| compound | case | theory | remark | energy of the pre-reaction complex relative to the gas-phase molecule and the bare glass [eV] |
|---|---|---|---|---|
| amorphous SiOCN with 11% H (modelled as Si40O40N18C10H14) | reaction Si-N + HBr → Si-Br + H-N of one molecule with one Si-N bond, at one 1.69 Å bond picked for a low transition state, with the attacked Si bonded to 2 O and 2 N, and the leaving N to 1 H and 2 Si at angles of 117° and 135° to the bond | rev-vdW-DF2 on r2SCAN+rVV10 geometries | not checked against measurements; the glass is a bond-switching model | -0.46 |
| amorphous SiOₓ with x = 1.75 (modelled as Si40O70) | reaction Si-O + H2 → Si-H + H-O of one molecule with one Si-O bond, at one 1.63 Å bond picked as typical, with the attacked Si bonded to 3 O and 1 Si, and the leaving O to 2 Si at an angle of 144° to the bond | PBE0-D3(BJ) on r2SCAN+rVV10 geometries | not checked against measurements; the glass is a bond-switching model | -0.16 |